Computed values

TiHfSiGe(010) surface (P21/m) (5.5-Å-thick slab) was studied in MACE-MPA-0 (machine-learned potential), where its specific surface energy equals 1.7 J/m^2.

Within PET-OMat-S (machine-learned potential), the (11-20) facet of AuSnBi intermetallic (P3m1) (4.2-Å-thick slab) is found to have a specific surface energy of 0.4 J/m^2.

Within LDA, the (100) facet of HfNb2N (hafnium niobium nitride) (P4/nmm) (9.7-Å-thick slab) (remark: doubtful: it includes the strain energy of another functional's geometry) is found to have a specific surface energy of 2.7 J/m^2.

yttrium(III) telluride(010) surface (Fddd) (12.1-Å-thick slab) was studied in r2SCAN, where its specific surface energy equals 0.4 J/m^2.

Within vdW-DF3-opt1, the (11-20) facet of LaAuZnAs2 (lanthanum gold zinc arsenide) (P3m1) (4.3-Å-thick slab) (remark: doubtful: it includes the strain energy of another functional's geometry) is found to have a specific surface energy of 0.7 J/m^2.

The (010) facet of NbVC (niobium vanadium carbide) (C2/m) (7.5-Å-thick slab) was studied in HISS (remark: doubtful: it includes the strain energy of another functional's geometry), where its specific surface energy equals 3.3 J/m^2.

manganese(10-11) surface (R-3m) (10.6-Å-thick slab) was studied in MEAM (force field), where its specific surface energy equals 1.4 J/m^2.

Within PBEsol, the (100) facet of Pt2Au intermetallic (I4/mmm) (8.4-Å-thick slab) is found to have a specific surface energy of 1.9 J/m^2.

The (10-10) facet of Nb2PtAl3 intermetallic (P63/mmc) (4.5-Å-thick slab) was studied in PET-MAD-S 1.6 (machine-learned potential), where its specific surface energy equals 2.1 J/m^2.

The (100) facet of U2TlSe6 (uranium thallium selenide) (Immm) (7.8-Å-thick slab) was studied in PBEsol, where its specific surface energy equals 0.9 J/m^2.

The (11-20) surface of In3Al2N4As (R3m) (7.0 Å film) was studied in SCAN+rVV10 (remark: doubtful: it includes the strain energy of another functional's geometry), where its specific surface energy equals 1.1 J/m^2.

NaCsPo(100) surface (P4/nmm) (5.4-Å-thick slab) was studied in HSE06, where its specific surface energy equals 0.2 J/m^2.

Within r2SCAN, the (110) facet of MnRu5Al4 intermetallic (P4/mmm) (6.3-Å-thick slab) (remark: doubtful: it includes the strain energy of another functional's geometry) is found to have a specific surface energy of 2.5 J/m^2.

The (010) surface of Mg2ScSn3 (Cmmm) (14.3 Å film) was studied in BEEF-vdW, where its specific surface energy equals 0.5 J/m^2.

Within LDA, NiHf2AsP(10-10) surface (P63/mmc) (6.5-Å-thick slab) (remark: doubtful: it includes the strain energy of another functional's geometry) is found to have a specific surface energy of 2.2 J/m^2.

The (100) facet of Cs2CuAuBr6 (cesium copper gold bromide) (I4/mmm) (11.3-Å-thick slab) was studied in PET-OMAD-S+D3(BJ) (machine-learned potential), where its specific surface energy equals 0.3 J/m^2.

Within LDA, cobalt phosphoselenide(100) surface (P21/c) (16.6-Å-thick slab) (remark: doubtful: it includes the strain energy of another functional's geometry) is found to have a specific surface energy of 0.8 J/m^2.

Within PET-OMat-S (machine-learned potential), the (110) facet of AuInSn intermetallic (F-43m) (7.0-Å-thick slab) is found to have a specific surface energy of 0.4 J/m^2.

The (001) facet of LaPb intermetallic (I41/amd) (16.6-Å-thick slab) was studied in PET-OMat-S (machine-learned potential), where its specific surface energy equals 0.5 J/m^2.

The (100) surface of MgAg2Cu (I4/mmm) (10.0 Å film) was studied in r2SCAN, where its specific surface energy equals 1.1 J/m^2.

The (001) facet of TaVSi (tantalum vanadium silicide) (Pnma) (11.8-Å-thick slab) was studied in r2SCAN, where its specific surface energy equals 3.0 J/m^2.

The (110) facet of LaGa4Al intermetallic (Cmcm) (4.3-Å-thick slab) was studied in SG4 (remark: doubtful: it includes the strain energy of another functional's geometry), where its specific surface energy equals 1.0 J/m^2.

Within r2SCAN, the (10-11) facet of SrMg2F6 (strontium magnesium fluoride) (P-31m) (13.6-Å-thick slab) (remark: doubtful: it includes the strain energy of another functional's geometry) is found to have a specific surface energy of 0.6 J/m^2.

The (001) surface of Nb2W (I4/mmm) (14.6 Å film) was studied in PET-OMat-S (machine-learned potential), where its specific surface energy equals 2.3 J/m^2.

Within HSE06, calcium tungstate(010) surface (P2/c) (17.3-Å-thick slab) is found to have a specific surface energy of 0.4 J/m^2.

Within mBEEF, the (0001) facet of YZr3 intermetallic (P63/mmc) (10.4-Å-thick slab) (remark: doubtful: it includes the strain energy of another functional's geometry) is found to have a specific surface energy of 1.4 J/m^2.

Within r2SCAN, the (101) surface of Y2Pd2Al (P4/mbm) (11.7 Å film) is found to have a specific surface energy of 1.3 J/m^2.

The (110) facet of K3CrH6 (potassium chromium hydride) (Fm-3m) (8.9-Å-thick slab) was studied in HSE06, where its specific surface energy equals 0.4 J/m^2.

The (101) surface of Y5Cu4Al (P4/mmm) (10.1 Å film) was studied in r2SCAN, where its specific surface energy equals 1.5 J/m^2.

The (110) facet of FePdNi4 intermetallic (C2/m) (9.6-Å-thick slab) was studied in r2SCAN, where its specific surface energy equals 2.4 J/m^2.

Within PET-OMat-S (machine-learned potential), the (110) surface of BaCu4P2 (C2/m) (11.4 Å film) is found to have a specific surface energy of 0.8 J/m^2.

Within r2SCAN, the (010) facet of Pd3In2As (palladium indium arsenide) (Cmc21) (10.2-Å-thick slab) (remark: doubtful: it includes the strain energy of another functional's geometry) is found to have a specific surface energy of 1.0 J/m^2.